First-principles data

Calculations on Sn₃WS₄Se₄ [R3m] with SevenNet-l3i5 (machine-learned potential) yield a stiffness matrix element C44 of 14.87 GPa, a Poisson's ratio νH in the Hill approximation of 0.291, a longitudinal wave velocity of the polycrystalline aggregate of 3.084 km/s, a transverse wave speed cT in a polycrystalline solid of 1.675 km/s and an elastic Debye temperature θD of 188.0 K.
With PET-MAD-S 1.6+D3(BJ) (machine-learned potential), we obtain for K2CuAuC4 [P4/mmm] a stiffness matrix element C44 of 1.19 GPa and a Poisson's ratio νH in the Hill approximation of 0.297.